reaction Rh(EtCp)(cod)* → Rh(cyclo[CH2CH2CHCHCH2CHCHCH])(EtCp)* + H* on Rh(111) precovered with 1.3 (EtCp) per nm², 1.57 nm² cell, cod: 1,5-cyclooctadiene by r2SCAN+rVV10//rev-vdW-DF2 (remark: the same calculation in rev-vdW-DF2 missed its lab check on clean surfaces' barriers; any barrier to entering the layer is left out; the slab's lower magnetic state isn't used) => saddle-point energy with respect to the gaseous reactant -1.10 eV
reaction SiH2I2* → SiH2I* + I* on Si-terminated PtSi(011) (axes b < a < c) precovered with 6.3 I per nm², 1.58 nm² cell by rev-vdW-DF2 (remark: this method missed its lab check on clean surfaces' barriers; the barrier may be too high, as the path starts above the reactants' lowest state; the layer rearranges into a higher form than its reference, and a lower one may exist) => saddle-point energy with respect to the gaseous reactant 1.17 eV
the reaction Ta(CH3)3Cl2* → Ta(CH3)2Cl2* + CH3* on Al-terminated Al3Ta(110) precovered with 3.6 CH3CH(CH2)CH3 per nm², 1.4 nm² cell by RPBE//rev-vdW-DF2 (remark: DFT didn't follow the whole path) => saddle-point energy with respect to the gaseous reactant 2.48 eV
the reaction H2O* → OH* + H* on Si-terminated Mo3Si(110) precovered with 17.7 O per nm², 1.35 nm² cell by RPBE//rev-vdW-DF2 (remark: the layer has a lower arrangement that the search missed; the barrier may be far too high, as the path may not begin at the reactant's lowest pose; the surface itself rearranges; counts from the reactant's rearranged layer; the top may be too high, as its layer is in a higher form than the reactant's; may include a further rebuilding of the surface; only an estimate, as no saddle converged) => saddle-point energy with respect to the gaseous reactant 1.52 eV, ΔETS relative to the clean surface (gas-phase reference for both) 0.76 eV
WO2Cl2(ads) → WO2Cl(ads) + Cl(ads) on tetragonal WSi2(112) (Si termination, Si precoverage 14.5 nm⁻²), 1.24 nm² cell by r2SCAN+rVV10//rev-vdW-DF2 (remark: the same calculation in rev-vdW-DF2 missed its lab check on clean surfaces' barriers; the search may have missed a lower arrangement of the layer) => saddle-point energy with respect to the gaseous reactant -2.34 eV, ΔETS relative to the clean surface (gas-phase reference for both) 0.21 eV
surface reaction SiHCl3* → SiCl3* + H* on silicon-terminated NbSi2(10-12) precovered with 3.9 CH3O/nm², 1.53 nm² cell by RPBE//rev-vdW-DF2 (remark: the saddle is mainly another motion than the bond's breaking) => saddle-point energy with respect to the gaseous reactant 0.82 eV
the reaction CH3OH* → CH2OH* + H* on Ru(0001) precovered with 0.6 cymene per nm², 1.59 nm² cell, cymene: p-cymene by optB88-vdW//rev-vdW-DF2 (remark: the same calculation in rev-vdW-DF2 missed its lab check on clean surfaces' barriers; any barrier to entering the layer is left out) => saddle-point energy with respect to the gaseous reactant 0.06 eV
reaction SiHCl3* → SiHCl2* + Cl* on Si-terminated tetragonal MoSi2(112) precovered with 3.6 (Cp) per nm², 1.65 nm² cell by RPBE//rev-vdW-DF2 (remark: the barrier may be too high, as the path starts above the reactants' lowest state; the layer rearranges into a higher form than its reference, and a lower one may exist; the search may have missed a lower arrangement of the layer; DFT didn't follow the whole path) => saddle-point energy with respect to the gaseous reactant 3.32 eV
reaction AlH(CH3)2* → AlH(CH3)* + CH3* on Al-terminated γ-TiAl(110) precovered with 10.2 CH3 per nm², 1.37 nm² cell by r2SCAN+rVV10//rev-vdW-DF2 (remark: the same calculation in rev-vdW-DF2 missed its lab check on clean surfaces' barriers; the layer has a lower arrangement that the search missed; the surface itself rearranges; the energy of spin polarization is rev-vdW-DF2's; the layer rearranges into a higher form than its reference, and a lower one may exist; may include a further rebuilding of the surface; the slab's lower magnetic state isn't used) => saddle-point energy with respect to the gaseous reactant 2.50 eV
surface reaction Al(Me-amd)(C2H5)2* ⟶ Al(C2H5)2* + Me-amd* on an Al-terminated NiAl(100) slab, Me-amd: N,N'-dimethylacetamidinate by rev-vdW-DF2 (remark: this method missed its lab check) => saddle-point energy with respect to the gaseous reactant -2.43 eV
the reaction Si2H6* → SiH3SiH2* + H* on Si-terminated MnP-type RhSi(011) (axes b < a < c) precovered with 4.4 CH2CHCH2 per nm², 1.58 nm² cell by r2SCAN+rVV10//rev-vdW-DF2 (remark: the same calculation in rev-vdW-DF2 missed its lab check on clean surfaces' barriers; the barrier may be too high, as the path starts above the reactants' lowest state; the layer rearranges into a higher form than its reference, and a lower one may exist; the saddle is mainly another motion than the bond's breaking) => saddle-point energy with respect to the gaseous reactant 0.66 eV
reaction Al(CH3CH(CH2)CH3)3* → Al(CH3CH(CH2)CH3)2* + CH3CH(CH2)CH3* on Al/Sc-terminated Al3Sc(111) precovered with 2.0 (MeCp) per nm², 2.03 nm² cell by r2SCAN+rVV10//rev-vdW-DF2 (remark: the same calculation in rev-vdW-DF2 missed its lab check on clean surfaces' barriers; the surface itself rearranges; any barrier to entering the layer is left out) => saddle-point energy with respect to the gaseous reactant -1.03 eV
reaction Ir(acac)(CO)2* → Ir(CO)2* + acac* on Ir(211) precovered with 1.6 acac per nm², 1.82 nm² cell, acac: acetylacetonate by RPBE//rev-vdW-DF2 (remark: the layer has a lower arrangement that the search missed; the barrier may be too high, as the path starts above the reactants' lowest state; the layer rearranges into a higher form than its reference, and a lower one may exist; the search may have missed a lower arrangement of the layer) => saddle-point energy with respect to the gaseous reactant 0.08 eV, ΔETS relative to the clean surface (gas-phase reference for both) 2.13 eV
reaction AlH3(N(CH3)3)* → AlH2(N(CH3)3)* + H* on Al/Ir-terminated IrAl(110) precovered with 15.6 Ir per nm², 1.02 nm² cell by rev-vdW-DF2 (remark: this method missed its lab check on clean surfaces' barriers) => saddle-point energy with respect to the gaseous reactant -3.93 eV
elementary step Mo(CH2CHCH2)4* → Mo(CH2CHCH2)3(CH2CHCH)* + H* on CH2CHCH2-covered Mo(110) with 2.9 preadsorbed CH2CHCH2 per nm², 1.75 nm² cell by optB88-vdW//rev-vdW-DF2 (remark: the same calculation in rev-vdW-DF2 missed its lab check on clean surfaces' barriers; the layer rearranges into a higher form than its reference, and a lower one may exist; the search may have missed a lower arrangement of the layer; a lower path may have been missed; any barrier to entering the layer is left out) => saddle-point energy with respect to the gaseous reactant -0.40 eV
reaction Si2Cl6* → 2 SiCl3* on Ni/Si-terminated NiSi(111) precovered with 7.8 Ni per nm², 1.16 nm² cell by r2SCAN+rVV10//rev-vdW-DF2 (remark: the same calculation in rev-vdW-DF2 missed its lab check on clean surfaces' barriers; the path may rise further; only an estimate, as no saddle converged; the top lies below the separated reactants or products) => saddle-point energy with respect to the gaseous reactant -1.56 eV
reaction Ru(CO)4* → Ru(CO)3* + CO* on Ru/Si-terminated CsCl-type RuSi(110) precovered with 10.3 H per nm², 0.97 nm² cell by optB88-vdW//rev-vdW-DF2 (remark: the same calculation in rev-vdW-DF2 missed its lab check on clean surfaces' barriers; the layer rearranges into a higher form than its reference, and a lower one may exist; only an estimate, as no saddle converged) => saddle-point energy with respect to the gaseous reactant -2.58 eV
the reaction SiCl2F2* → SiCl2F* + F* on Si-terminated HfSi(210) (axes b < c < a) by RPBE//rev-vdW-DF2 (remark: DFT didn't follow the whole path) => saddle-point energy with respect to the gaseous reactant 0.60 eV
reaction Ni(CH2CHCH2)(Cp)* → Ni(CH2CHCH2)* + (Cp)* on Si-terminated NiSi2(111) precovered with 5.2 CH3 per nm², 1.15 nm² cell by RPBE//rev-vdW-DF2 (remark: DFT didn't follow the whole path) => saddle-point energy with respect to the gaseous reactant 1.88 eV
surface reaction SiCl4(ad) → SiCl3(ad) + Cl(ad) on the Si termination of C54-TiSi2(111) in the presence of 13.2 preadsorbed F atoms per nm², 1.36 nm² cell by rev-vdW-DF2 (remark: this method missed its lab check on clean surfaces' barriers; the layer has a lower arrangement that the search missed; the barrier may be too high, as the path starts above the reactants' lowest state; the surface itself rearranges; counts from the reactant's rearranged layer; the top may be too high, as its layer is in a higher form than the reactant's; the search may have missed a lower arrangement of the layer; may include a further rebuilding of the surface; the layer is metastable) => saddle-point energy with respect to the gaseous reactant 2.47 eV, ΔETS relative to the clean surface (gas-phase reference for both) 2.25 eV
reaction Co(acac)3* → Co(CH3C(O)CHC(CH2)O)(acac)2* + H* on Si-terminated CoSi2(111) precovered with 6.1 H per nm², 1.49 nm² cell, acac: acetylacetonate by optB88-vdW//rev-vdW-DF2 (remark: the same calculation in rev-vdW-DF2 missed its lab check on clean surfaces' barriers; any barrier to entering the layer is left out) => saddle-point energy with respect to the gaseous reactant -0.02 eV
CH3CH2CH3* dissociation to CH3CH2CH2* + H* on the Ti5Si3(0001) surface exposing both Si and Ti by RPBE//rev-vdW-DF2 (remark: the program warned about an electronic state) => saddle-point energy with respect to the gaseous reactant 0.94 eV
dissociation of adsorbed SiBr3N(CH3)2 into adsorbed N(CH3)2 and SiBr3 on Si-terminated ZrSi2(021) (lattice parameters c < a < b) by RPBE//rev-vdW-DF2 (remark: only an estimate, as no saddle converged) => saddle-point energy with respect to the gaseous reactant 1.93 eV
decomposition of AlI* to Al* and I* on the (110) surface of RhAl, Al/Rh-terminated and precovered with 8.9 O per nm², 1.01 nm² cell by optB88-vdW//rev-vdW-DF2 (remark: the same calculation in rev-vdW-DF2 missed its lab check on clean surfaces' barriers; the surface itself rearranges; may include a further rebuilding of the surface; any barrier to entering the layer is left out) => saddle-point energy with respect to the gaseous reactant -3.25 eV